Simulation summary

Task: estimate the DFT-HSE06 result for monoclinic WLi3O3N in Pc, monoclinic.
Answer: computed band gap 4.05 eV

Q: What does DFT-r2SCAN give for orthorhombic MoSc3C4 in Immm, orthorhombic?
A: The computed band gap is 0.00 eV.

Q: What does DFT-HSE06 give for cubic Tl3OBr in Pm-3m, cubic?
A: The computed band gap is 0.00 eV.

Task: estimate the r2SCAN+rVV10 result for rhombohedral YCsTe2 in R3m, rhombohedral.
Answer: computed band gap 1.67 eV

Q: What does DFT-r2SCAN give for hexagonal BeCaSi in P-6m2, hexagonal?
A: The computed band gap is 0.00 eV.

Q: What does DFT-HSE06 give for tetragonal ordered MnSe0.5S0.5 in P4/nmm, tetragonal?
A: The computed band gap is 2.51 eV.

Q: What does DFT-r2SCAN give for rhombohedral CaLaO4B in R32, rhombohedral?
A: The computed band gap is 4.28 eV.

Q: What does G0W0 with spin-orbit coupling give for rock-salt TlBr?
A: The computed band gap is 3.22 eV.
Measurements on TlBr (CsCl type, Pm-3m) find a band gap of 2.68 eV.